Mg4Zn3O7 [I4/mmm] by DFT (PBEsol) -> Debye temperature Θ$_D$ from the average sound velocity 688.3 K
WC-type VN [P-6m2] by DFT (r2SCAN) -> Debye temperature Θ$_D$ from the average sound velocity 1064 K [measured: VN (Fm-3m): Debye temperature 420 K (calorimetric)]
In$_2$S$_2$Se [Immm, orthorhombic] by DFT (PBEsol) -> Debye temperature Θ$_D$ from the average sound velocity 255.9 K
GaAlB$_2$P$_4$ [Amm2, orthorhombic] by MACE-MPA-0+D3(BJ) (machine-learned potential) -> Debye temperature Θ$_D$ from the average sound velocity 504.5 K
In$_3$P$_2$As [C2/m, monoclinic] by PET-OMAD-S (machine-learned potential) -> Debye temperature Θ$_D$ from the average sound velocity 247.1 K
TiSi$_4$C$_5$ [I$\bar{4}$m2, tetragonal] by GFN1-xTB (tight binding) -> Debye temperature Θ$_D$ from the average sound velocity 791.6 K
CaZn$_2$WO$_6$ [R3, rhombohedral] by DFT (PBEsol) -> Debye temperature Θ$_D$ from the average sound velocity 447.5 K
Na$_2$TiTeO$_6$ [R$\bar{3}$, rhombohedral] by DFT (PBEsol) -> Debye temperature Θ$_D$ from the average sound velocity 605.9 K
TaCu$_2$Al [P4/mmm, tetragonal] by DFT (PBEsol) -> Debye temperature Θ$_D$ from the average sound velocity 370.7 K
AgAuS$_2$ [C2/m, monoclinic] by rVV10 -> Debye temperature Θ$_D$ from the average sound velocity 159.2 K
Na$_2$Ni$_3$Se$_4$ [Fmmm, orthorhombic] by DFT (PBEsol) -> Debye temperature Θ$_D$ from the average sound velocity 181.2 K
RbNa2BiBr6 [R3] by DFT (PBEsol) -> Debye temperature Θ$_D$ from the average sound velocity 113.1 K
Zr$_3$Pd$_4$Bi$_2$As$_2$ [I$\bar{4}$2m, tetragonal] by PET-OMAD-S (machine-learned potential) -> Debye temperature Θ$_D$ from the average sound velocity 233.2 K
Ga$_2$Al$_2$As$_3$Sb [Cmm2, orthorhombic] by PET-OMAD-S (machine-learned potential) -> Debye temperature Θ$_D$ from the average sound velocity 312.6 K
NiCu2Sn4 [C2/m] by DFT (PBEsol) -> Debye temperature Θ$_D$ from the average sound velocity 278.3 K
WPtAl$_2$ [P4/mmm, tetragonal] by DFT (PBEsol) -> Debye temperature Θ$_D$ from the average sound velocity 360.9 K